Calculated properties

* gas-phase reaction Hf(CH3O)3Cp + SiH(NH2)3 → HfH(CH3O)3 + Si(NH2)3(cyclo[CHCHCHCHCH]), second reactant: a molecular model of a hydride on nitride; surface modeled: silicon nitride: ωB97X-D3(BJ) reaction entropy at 298 K and 1 bar 21.7 J/(mol K)
* vapor-phase conversion of Ni(CH2CHCH2)2 and GeH4 into NiH(CH2CHCH2) and GeH3CH2CHCH2 by exchange of ligands: ωB97X-D3(BJ) reaction entropy at 298 K and 1 bar 64.5 J/(mol K), zero-point contribution to the reaction enthalpy -0.8 kJ/mol
* the gas-phase ligand exchange Ti(N(CH3)2)2Cl2 + AlH3 → TiH(N(CH3)2)2Cl + AlH2Cl: ωB97X-D3(BJ) reaction entropy at 298 K and 1 bar 15.8 J/(mol K), zero-point contribution to the reaction enthalpy 2.4 kJ/mol
* the gas-phase oxidative addition Ir(MeCp) + GeH4 → IrH(GeH3)(MeCp): ωB97X-D3(BJ) reaction entropy at 298 K and 1 bar -155.3 J/(mol K), zero-point contribution to the reaction enthalpy 8.3 kJ/mol